transition-state theory on r2SCAN+rVV10 (no better than guessing on published processes) gives the initial uptake of bis(acetylacetonato)dioxomolybdenum with no inhibitor on amorphous WO3 with 4.1 OH per nm² (a model of tungsten's native oxide) versus amorphous Si3N4 with 4.3 NH2 and 4.3 NH per nm² (at 10 Pa precursor) (remark: this method missed its lab check on sticking probabilities; first steps on ideal surfaces, not a film's selectivity; one patch of a glass that a learned potential made; the slab has a lower form; this approach missed its lab check on selectivity; uptake on Si3N4 may be too low; uptake on oxidised W is rough) a decades of uptake selectivity, oxidised W over Si₃N₄, at 250 °C of -0.7.